r2SCAN meta-GGA run on CdIrF₆ [R-3] finished: nearest-neighbour Ir–F distance = 1.94 Å, nearest-neighbour Cd–F distance = 2.23 Å
r²SCAN+rVV10 run on CsBiSeS [R3m] finished: DOS effective mass md* of the conduction band = 0.33 m_e, electron effective density of states (Nc) at 300 K = 4.7e+18 per cm³, ΔE to next CB = 1.32 eV, effective mass of holes = 1.0 m_e, hole DOS mass mdh = 5.2 m_e, NV (300 K) = 3e+20 per cm³
r2SCAN meta-GGA run on Ti₂V₄Au₃C₃ [C2/c] finished: plasma energy = 2.38 eV, root-mean-square Fermi velocity = 2.07 ×10⁵ m/s, ρ0 × λ = 21.5 ×10⁻¹⁶ Ω m², ωp,min = 2.14 eV, maximum plasma frequency = 2.56 eV, product of resistivity and electron mean free path along the most favourable axis = 18.8 ×10⁻¹⁶ Ω m²
r2SCAN meta-GGA run on Sc3Pd2Al [P4/mmm] finished: reflectance at 450 nm = 38 %, reflectance at 550 nm = 49 %, reflectance at 633 nm = 53 %, reflectance at 650 nm = 54 %
r2SCAN meta-GGA run on Sc₂Mn₂Zn₁₅ [R-3m] finished: EFG tensor eigenvalue Vzz for Sc = 0.13 ×10²¹ V/m², EFG asymmetry parameter η at the Sc site = 0.00, magnitude of CQ(Sc) = 0.680 MHz, highest zero-field quadrupole resonance frequency of the Sc nuclei = 0.146 MHz, EFG tensor eigenvalue Vzz for Mn = 0.42 ×10²¹ V/m², EFG asymmetry parameter η at the Mn site = 0.00
r²SCAN+U run on MnCr₂V₃(PO₄)₆ [P1] finished: hole mass mh at 7 degrees from [011] = 27 m_e, hole effective mass mh* at 9° from the (100) normal = 38 m_e
r2SCAN meta-GGA run on Zr₅AuIn₄ [P4/mmm] finished: volume-normalized absorption cross section of a small nanosphere in water (400–700 nm) = 15 μm²/μm³, volume-normalized absorption cross section of a small nanosphere in water (700–1350 nm) = 7.0 μm²/μm³
r²SCAN+rVV10 run on Bi2SeI [R-3m] finished: electronic density of states N(EF) with SO coupling = 0.05 per eV per atom
r²SCAN+rVV10 run on Tl₃GeTe₃ [P-1] finished: hole mass mh at 18 degrees from [1−1−1] = 0.37 m_e, hole mass mh at 6 degrees from [11−1] = 1.1 m_e, hole mass mh at 14 degrees from [101] = 4.6 m_e
r2SCAN meta-GGA run on Sc₄IrGe₈ [Pmm2] finished: computed fundamental gap including spin–orbit effects = 0.00 eV
r2SCAN meta-GGA run on Pt8In2P [P4/mmm] finished: modulus of rigidity = 68.0 GPa, Young's modulus E = 185 GPa, Poisson's ratio (μ) = 0.36, calculated density = 17.3 g/cc, bulk modulus under hydrostatic loading = 223 GPa, AU = 0.52
HSE06 hybrid DFT run on ZnFe₅O₈ [I-4m2] finished: computed minimum vertical gap between the valence and conduction bands = 2.27 eV
r²SCAN+U run on SrLaMn₂O₆ (half-doped LSMO) [I-42m] finished: formation energy per atom = -2.8 eV/atom
r2SCAN meta-GGA run on Sc₆Pt₂Ga [Immm] finished: formation energy per atom = -0.8 eV/atom
r2SCAN meta-GGA run on Y3MnB7 [Cmcm] finished: maximum sphere-projected spin moment = 1.68 Bohr magnetons
r2SCAN meta-GGA run on Y₂Ni₂Al [Immm] finished: first-neighbor distance r(Ni–Ni) = 2.52 Å, nearest-neighbour Ni–Al distance = 2.53 Å, nearest-neighbour Y–Ni distance = 2.87 Å